HSE06 on r2SCAN geometries gives an In atom (bonded to 6 O at 2.06 to 2.56 Å) in amorphous InGaZnO4 of low density (4.75 g/cm³) (defect-free, quenched sample 1) (remark: such values missed their lab check, which had only other elements; a learned potential made the glass) a ¹¹⁵In nuclear quadrupole coupling constant (C_Q) of 379 MHz.